Computed values

(2×1)-reconstructed Si(100) carrying one H on every dimer atom, etch step (*Si)SiCl3 + Cl2(g) → *SiCl + SiCl4(g) (Cl2 breaking the last Si-Si back bond; once the site has reacted with 2 HCl), 1.18 nm² cell | RPBE//r²SCAN+rVV10 (remark: not checked against measurements) | reactant adsorption energy before reaction (negative means binding) 0.17 eV | ΔE_rxn (separated reactants → separated products, most favourable site found) -3.76 eV
non-crystalline Si3N4 with surface concentrations [NH2] = 4.3 nm⁻² and [NH] = 4.3 nm⁻², etch step (*N)2(*NH)SiF + HF(g) → (*N)2SiF2 + *NH2 (HF breaking the Si-N back bond (to *NH), with a neighbouring group of the surface as the proton's relay), at the Si that starts bonded to F at 1.61, N at 1.70, N at 1.78 and N at 1.82 Å, whose 1.70 Å bond breaks, 1.16 nm² cell | rev-vdW-DF2//r²SCAN+rVV10 (remark: not checked against measurements; one patch of a glass that a learned potential made; one site of one small amorphous model; the surface is metastable, as it has a lower form) | E_ads of the reactant (negative if bound) -0.66 eV
otherwise H-passivated Si(001)-2×1 surface, reaction C2H4(g) → C2H4* (addition to dangling bonds; one C atom bonds to each site) at the two atoms of one dimer (bare Ge and bare Ge), 2.36 nm² cell | ωB97M-V//r²SCAN+rVV10 (remark: not checked against measurements) | reactant adsorption energy (negative if bound) -0.73 eV | energy of reaction, from isolated reactants to product -1.61 eV
amorphous SiO2 with 4.1 OH per nm², etch step (*O)SiF3 + PF3(g) → *OPF2 + SiF4(g) (PF3 breaking the last Si-O back bond; once the site has reacted with 2 HF), at the Si that starts bonded to F at 1.56, F at 1.57, F at 1.57 and O at 1.60 Å, whose 1.60 Å bond breaks, 1.45 nm² cell | HSE06-D3(BJ)//r²SCAN+rVV10 with a ωB97M-V cluster correction (remark: not checked against measurements; one patch of a glass that a learned potential made; one site of one small amorphous model; the surface is metastable, as it has a lower form) | E_ads of the reactant (negative if bound) -0.34 eV | net energy change from isolated reactants to isolated products 0.39 eV | energy change on forming the adsorbed products from the separated reactants 0.12 eV
clean GaN(11-20) slab, reaction SiH2Cl2(g) → SiH2Cl* + Cl* (dissociative adsorption; SiH2Cl goes to the N atom and Cl to the Ga atom) at two bonded surface atoms (bare Ga and bare N), 1.14 nm² cell | rev-vdW-DF2//r²SCAN+rVV10 (remark: not checked against measurements) | E_ads before reaction (negative = bound) -0.98 eV | reaction energy ΔE_r with respect to the isolated reactants -2.18 eV
a-Al2O3 with 7.2 F/nm², ligand transfer F* + AlCl(CH3)2 → CH3* + AlFCl(CH3), which hands CH3 to a top Al atom (originally bonded to 2 O and 2 F), 1.11 nm² cell | rev-vdW-DF2//r²SCAN+rVV10 (remark: not checked against measurements; one patch of a glass that a learned potential made; the surface is metastable, as it has a lower form) | reactant adsorption energy before reaction (negative means binding) -1.71 eV | energy of reaction between the separated reactants and the separated products -0.15 eV | energy of the adsorbed product state with respect to the separated reactants -1.25 eV | E_des(product) 1.10 eV
hydroxylated monoclinic HfO2(001), with 7.6 bridging OH per nm², reaction O-Hf(NMe2)3* + H2O → O-Hf(NMe2)2(OH)* + HNMe2 (co-reactant's ligand exchange; following O-H* + Hf(NMe2)4 → O-Hf(NMe2)3* + HNMe2; the grafted Hf is bonded to two O and one OH of the surface), 1.06 nm² cell | rev-vdW-DF2//r²SCAN+rVV10 (remark: not checked against measurements) | reactant adsorption energy (negative if bound) -0.85 eV | E(separated products) − E(separated reactants) -0.34 eV | reaction energy ΔE, separated reactants → separated products, at the most favorable site found -0.98 eV | pre-desorption reaction energy, from separated reactants to adsorbed products -1.03 eV | energy required to desorb the gaseous product 0.68 eV
fluorinated wurtzite ZnO(10-10), with 11.9 F per nm², ligand transfer F* + HCOOH → HCOO* + HF, which hands HCOO to a top Zn atom (originally bonded to 4 F and 1 O), 1.34 nm² cell | HSE06-D3(BJ)//r²SCAN+rVV10 (remark: not checked against measurements; the surface is metastable, as it has a lower form) | reactant adsorption energy before reaction (negative means binding) -1.02 eV | energy of reaction between the separated reactants and the separated products -0.17 eV | energy of the adsorbed product state with respect to the separated reactants -0.52 eV | E_des(product) 0.35 eV